{"compound": "bare Ru(0001)", "system": "reaction [C4H11O3Si]H* + Hf(NMe2)4 → [C4H11O3Si]Hf(NMe2)3* + HNMe2 (Hf(NMe2)4 = tetrakis(dimethylamido)hafnium) at a full inhibitor layer of butyltrihydroxysilane (bound by Si(nBu)(OH)3 → SiC4H11O3* + ½ H2; 5.1 per nm²), 1.57 nm² cell, gas at 10 Pa", "method": "transition-state theory on rev-vdW-DF2//r²SCAN+rVV10", "remark": "not checked against measurements; a product has no bond to the surface, and might desorb; an unconfirmed saddle; the separated products may be too high; with estimated vibrations", "log10 of the net turnover frequency in s⁻¹ at 150 °C, neglecting competing reactions": -19.8, "log10 of the net turnover frequency in s⁻¹ at 250 °C, neglecting competing reactions": -17.3, "log10 of the net turnover frequency in s⁻¹ at 350 °C, neglecting competing reactions": -15.6}
{"compound": "a-WO3 surface (4.1 OH nm⁻²) representing the native oxide of tungsten", "system": "reaction C6H11O* + H2O → C6H12O + OH* at a full inhibitor layer of 3-hexyne (bound by hexyne + H* → C6H11*; 2.7 per nm²), supercell area of 1.46 nm²", "method": "rev-vdW-DF2//r²SCAN+rVV10", "remark": "r2SCAN+rVV10 missed its lab check on layers' densities and losses; one patch of a glass that a learned potential made", "barrier height measured from the adsorbed state [eV]": 1.52, "E_TS − E(separated reactants) [eV]": 1.12, "ΔE, separated reactants → adsorbed products [eV]": 0.08, "energy of the separated products relative to the separated reactants [eV]": 0.40, "desorption energy E_des of the gas-phase product [eV]": 0.32}
{"compound": "clean tungsten (110) surface", "system": "reaction C4H9S* + NH3 → BuSH + NH2* at a full inhibitor layer of butanethiol (bound by BuSH → C4H9S* + ½ H2; 6.1 per nm²), 1.48 nm² supercell, gas pressure 10 Pa", "method": "transition-state theory on rev-vdW-DF2//r²SCAN+rVV10", "remark": "r2SCAN+rVV10 missed its lab check on layers' densities and losses; includes a rearrangement of the surface", "Arrhenius activation energy of the reaction from the adsorbed state at 250 °C [eV]": 1.17, "log10(k/s⁻¹) from the adsorbed state at 250 °C": 1.8}
{"compound": "amorphous Si2N2O (1.7 NH2/nm², 3.4 OH/nm², 3.4 NH/nm²)", "system": "reaction O-H* + Hf(OtBu)4 → O-Hf(OtBu)3* + tBuOH (Hf(OtBu)4 = tetrakis(tert-butoxo)hafnium), 1.18 nm² supercell, gas pressure 10 Pa", "method": "transition-state theory on HSE06-D3(BJ)//r²SCAN+rVV10", "remark": "r2SCAN+rVV10 missed its lab check on sticking probabilities; a lower, reacted state exists; crowded by its periodic images; its edge-sharing tetrahedra may be unusually reactive; one patch of a glass that a learned potential made; the slab has a lower form", "Arrhenius activation energy of the reaction from the adsorbed state at 250 °C [eV]": 0.26, "log10(k/s⁻¹) from the adsorbed state at 250 °C": 10.1, "log10 of the backward rate constant (s⁻¹) at 250 °C": 11.6, "log10 of the fraction of impinging molecules that react at 250 °C": -0.7}